Computed values

With EAM (force field), we obtain for Mo<sub>3</sub>Ag (Pm-3n) a longitudinal speed of sound in a polycrystal of 6.360 km/s, a transverse speed of sound in a polycrystal of 3.385 km/s and an elastic Debye temperature of 441.6 K.